Computed values

Ti2CN (space group I41/amd), neutral Ti vacancy, an ordered alloy by optB86b-vdW on r2SCAN geometries (remark: not checked against measurements) => formation energy relative to bulk Ti 5.80 eV
Si–O bond cleavage in Si(OH)3-OPO(OH)2 (a cluster model of phosphosilicate glass) by HF in aqueous solution, associative pathway, 3 additional explicit waters, etchant concentration 1 mol/L by r2SCAN-D4/SMD//B3LYP-D4 (remark: this method missed its lab check) => Gibbs energy of activation at 25 °C taken as the largest increase from the reactants or any preceding minimum 38.1 kJ mol⁻¹, log10 k (Eyring, per bond, k in s⁻¹, 25 °C, 1 M etchant) 6.1
Mo–ring bond cleavage in Mo(cyclo[CCHCHCHCH])(CH2CHCH2)(CO)2* on Mo(321) to give adsorbed Mo(CH2CHCH2)(CO)2 and adsorbed cyclo[CCHCHCHCH] by rev-vdW-DF2 (remark: this method missed its lab check; the saddle has no imaginary mode on a rigid slab) => barrier height from the adsorbed reactant to the transition state 0.64 eV
gas-phase dissociative ionization e⁻ + GeH(OMe)2 → Ge(OMe)2 + H⁺ + 2 e⁻ by ωB97M-V//ωB97X-D3(BJ) (remark: not checked against measurements) => thermochemical threshold at 0 K 14.47 eV
GaMe3 adsorbed on Si(100)-(2×1), with one F on each dimer atom, coverage 0.85 per nm², reacted: split into GaC2H6 (on Si) and CH3 (on Si), 1 Ga-C bond opened by HSE06-D3//r2SCAN+rVV10 (remark: not checked against measurements; other products may be lower) => adsorption energy with surface reaction, referenced to the gas-phase molecule (exothermic negative) -1.16 eV
gas-phase ion-pair formation e⁻ + SnMe2F → SnMeF⁺ + CH3⁻ + e⁻ by ωB97M-V//ωB97X-D3(BJ) (remark: not checked against measurements) => thermochemical threshold at 0 K 9.94 eV
the reaction SiI2CH3* → CH3* + SiI2* on Si-terminated tetragonal MoSi2(112) by optB88-vdW//rev-vdW-DF2 (remark: not checked against measurements; a pose with a barely broken bond is lower) => reaction energy relative to isolated adsorbed species, without coadsorbate interactions -0.16 eV
Ir (space group No. 225), Bi substituting for Ir at an intrinsic stacking fault (ISF) on (111) by RPBE on r2SCAN geometries (remark: not checked against measurements) => E_seg at the site nearest the fault plane, negative for binding -0.308 eV
gaseous Rh(C2H4)2, name: bis(ethylene)rhodium by B2GP-PLYP-D3(BJ)//ωB97X-D3(BJ) (remark: not checked against measurements) => vertical ionization potential 7.23 eV, VEA 1.38 eV, adiabatic EA 1.31 eV, vertical detachment energy of the anion 1.50 eV
electron-impact dissociative attachment of VOF gas forming VF and O⁻ by CCSD(T)//ωB97X-D3(BJ) (remark: not checked against measurements; some of this molecule's thresholds have a large triples correction) => thermochemical threshold at 0 K 5.28 eV
the gas-phase dissociative electron attachment e⁻ + Si(iPr)F3 → SiF3 + iPr⁻ by CCSD(T)//ωB97X-D3(BJ) (remark: not checked against measurements) => thermochemical threshold at 0 K 4.27 eV
bare TiN(100) slab, inhibitor layer of thiophene (bound by thiophene → C4H3S* + ½ H2), cell footprint 1.78 nm² by r2SCAN+rVV10 (remark: this method missed its lab check on layers' densities and losses; its electronic state is in doubt; this layer may not form) => differential adsorption reaction energy per molecule, 3.4 → 3.9 molecules/nm² (negative = exothermic) -0.35 eV, differential adsorption reaction energy per molecule, 3.9 → 4.5 molecules/nm² (negative = exothermic) 0.14 eV
disordered RuO2 layer on Ru(0001), with 3.8 OH per nm² (a model of ruthenium's native oxide), reaction HfCl4 → HfCl3* + Cl* at a full inhibitor layer of aniline (bound by aniline + OH* → C6H6N* + H2O; 3.8 per nm²), less one molecule per cell,, 1.57 nm² cell, gas at 10 Pa by transition-state theory on optB88-vdW//r2SCAN+rVV10 (remark: not checked against measurements; an upper limit; its electronic state is in doubt; one patch of a glass that a learned potential made; with estimated vibrations) => log10 of net reaction events per site per second at 150 °C, disregarding competing reactions 4.2, log10 of net reaction events per site per second at 250 °C, disregarding competing reactions 4.1, log10 of net reaction events per site per second at 350 °C, disregarding competing reactions 4.1
initially bare MgO(100), after replacing 5.7 O per nm² by 2 Br each, removal of one surface atom as MgBr2(g), 1.41 nm² cell by rev-vdW-DF2//r2SCAN+rVV10 (remark: not checked against measurements; a rebuilt layer, which a real surface needn't reach; an upper bound) => E_rem, lowest value among the sites found, any ligands sourced from the surface 2.21 eV
rhenium at the coincidence-lattice interface of molybdenum (110) with the (0001) face of β-phase Si3N4, solute on the most open Mo site, one per 1.05 nm², 15:2 cell match, 19.5° rotation, Si3N4 strain 3.6% and 1.5% by r2SCAN meta-GGA (remark: not checked against measurements; an idealized interface, with no sites tried inside the Si3N4) => segregation energy relative to a substitutional site in bulk Mo (negative = favorable segregation) 0.33 eV
5-layer stack of MoS2 in AbA CaC AcA CaC AcA stacking, stacking sequence read from the bottom up, capital letters denote anions by DFT-LDA (remark: not checked against measurements) => mean on-site electrostatic potential of layer 2 with respect to that of layer 1 (layers labeled from the bottom) 93.6 mV, mean on-site electrostatic potential of layer 3 with respect to that of layer 2 (layers labeled from the bottom) -0.7 mV, mean on-site electrostatic potential of layer 4 with respect to that of layer 3 (layers labeled from the bottom) 0.1 mV, mean on-site electrostatic potential of layer 5 with respect to that of layer 4 (layers labeled from the bottom) -12.9 mV
Ge (germanium), substitutional Si dopant complexed with a F interstitial defect, experimental lattice constants, q = +1 by r2SCAN meta-GGA (remark: such values missed their lab check; one k-point can split like atoms by about 0.3 eV) => average change in germanium 2p binding energy from its perfect-crystal value for 4 atoms 4.5 Å from the defect center (initial-state approximation) 0.27 eV, initial-state Ge 2p BE shift vs. pristine bulk (one atom, 4.6 Å from defect center) 0.26 eV
O interstitial in amorphous In-Ga-O (In:Ga = 3:1), site hosting a peroxide (O₂²⁻) unit at defect charge 0, one O lying 2.20 and 2.24 Å from two In, the other 1.89 Å from Ga and 2.14 Å from In, electron chemical potential at the CBM, ½O2 reference state by DD-PBE0 (remark: a learned potential made the glass; not checked against measurements, and a related check on crystals missed; one site in one model) => energy of formation for charge state 0 0.70 eV, energy of formation for charge state -2 -1.06 eV
unsupported 6-cation-layer (100) slab cleaved from ferroelectric o-Hf0.5Zr0.5O2 (Pca21), polar axis c, Hf and Zr in alternate planes, 1×2 cell, bare, doped with 2 Gd for Hf and 1 O vacancy per 51 Å² cell, dopants in the second cation layer at the face with the lower vacuum level before doping by r2SCAN+rVV10 (remark: not checked against measurements; the doped film is only metastable) => mean Gd ECoN 5.95, mean Gd bond distance 2.262 Å, mean Gd Bader charge 2.08 e, min. Gd–Gd pair distance 3.66 Å, distance from the O vacancy to the nearest Gd atom 1.97 Å, average change in bond vectors far from the dopants 0.02 Å
wz-Al0.67Sc0.33N with a cation-site Y concentration of 16.7%, (0001) growth plane, -2% biaxial strain, one quasi-random Al24Sc16Y8N48 simulation cell, free of domain walls by r2SCAN meta-GGA (remark: not checked against measurements) => e33 2.20 C/m2, e31 -0.79 C/m2, e15 -0.39 C/m2, piezoelectric modulus e31,f of a laterally clamped film -2.22 C/m2
gas-phase dissociation SiMe2F → SiMe2 + F by PBE0-D3(BJ)//ωB97X-D3(BJ) (remark: not checked against measurements) => bond dissociation energy at 0 K 5.54 eV
gas-phase reaction Cd(OiPr)2 → Cd(OH)(OiPr) + propene by ωB97M-V//PBE0-D3(BJ) (remark: not checked against measurements) => single-step barrier height in enthalpy at 298 K 249.7 kJ mol⁻¹, Gibbs activation energy of the one-step reaction at 298 K and 1 bar 245 kJ mol⁻¹, Gibbs activation energy of the one-step reaction at 500 K and 1 bar 242 kJ mol⁻¹, Gibbs activation energy of the one-step reaction at 700 K and 1 bar 239 kJ mol⁻¹
L1₂-ordered Pt3Ag, no grain boundaries, completely diffuse surface scattering, orientation average by RPBE + a Boltzmann size-effect model (remark: not checked against measurements; its bulk resistivity comes from a calculation that missed its lab check) => resistivity at 295 K for a film thickness of 5 nm 17.8 uOhm cm, resistivity at 295 K for a film thickness of 10 nm 14.0 uOhm cm, resistivity at 295 K for a film thickness of 20 nm 11.9 uOhm cm, resistivity at 295 K for a film thickness of 50 nm 10.6 uOhm cm
gaseous CuO, name: copper monoxide by PBE0-D3(BJ)//ωB97X-D3(BJ) (remark: not checked against measurements) => vertical ionization potential 9.26 eV, adiabatic EA 1.41 eV, vertical detachment energy of the anion 1.42 eV
hydroxylated monoclinic HfO2(-111), with 2.3 terminal OH and 2.3 bridging OH per nm², band of the antisymmetric Hf-O stretch of O bonded to three Hf (mixed with the skeletal bend at Hf bonded to Cl and six O; one mode per cell) at the reacting site after the step O-H* + HfCl4 → O-HfCl3* + HCl, 1.3 nm² cell by r2SCAN+rVV10 (remark: such values missed their lab check in r2SCAN+rVV10; the product may have lower forms) => harmonic frequency 668 cm⁻¹, harmonic wavenumber with deuterium substituted for hydrogen 681 cm⁻¹
reaction Rh(EtCp)(cod)* → Rh(cod)* + (EtCp)* on Rh(111), cod: 1,5-cyclooctadiene by RPBE//rev-vdW-DF2 (remark: this method puts whole depositions too far uphill) => reaction energy relative to isolated adsorbed species, without coadsorbate interactions -1.40 eV
clean (10-10) surface of AlN, Al atom (bonded to 3 C, and to N of the surface) of intact adsorbed AlMe3, at a coverage of 1.08/nm² by HSE06 ΔSCF on r2SCAN+rVV10 geometries (remark: its lab check passed, but had no case like this; its calibration, in a metal, may not carry over; at best metastable, as a reacted form is lower) => Al 2p3/2 XPS binding energy referred to the vacuum level of the surface before adsorption and calibrated to a single measured peak 77.73 eV
gas-phase ion-pair formation e⁻ + TiCl3(SMe) → TiCl2(SMe)⁺ (rearranged) + Cl⁻ + e⁻ by PBE0-D3(BJ)//ωB97X-D3(BJ) (remark: not checked against measurements) => thermochemical threshold at 0 K 8.61 eV
gas-phase dissociation YCl2(NHMe) → YCl2 + NHMe by CCSD(T)//ωB97X-D3(BJ) (remark: not checked against measurements) => bond dissociation energy at 0 K 4.07 eV
wz-AlN with a cation-site La concentration of 33.3%, (0001) film, in-plane biaxial strain 0%, a single quasi-random Al32La16N48 configuration by DFT-LDA (remark: not checked against measurements) => clamped static relative permittivity perpendicular to the c axis 16.89, static dielectric constant along c at fixed strain 18.40
fcc Cu(310) with a flat, clean surface, primitive surface cell by LAK + Boltzmann transport (remark: the same calculation in r2SCAN missed its lab check) => non-specularity 1 − p of electron scattering (0 if specular) 0.499, surface-scattering contribution to the resistivity–thickness product per surface, thick-film limit, averaged over current directions 6.16 μΩ cm nm, surface-scattering contribution to the resistivity–thickness product per surface, thick-film limit, current along [001] 6.35 μΩ cm nm, surface-scattering contribution to the resistivity–thickness product per surface, thick-film limit, current along [1-30] 5.98 μΩ cm nm, surface diffuseness 1 − p of the unrelaxed structure (0 = fully specular) 0.505, thickness-normalised excess resistivity Δρ·d for one surface of a thick film, 100% diffuse scattering 12.36 μΩ cm nm
gaseous Si(SiH3)F, name: fluoro(silyl)silicon by B2GP-PLYP-D3(BJ)//ωB97X-D3(BJ) => vertical ionization potential 8.51 eV, ionization energy (adiabatic) 8.10 eV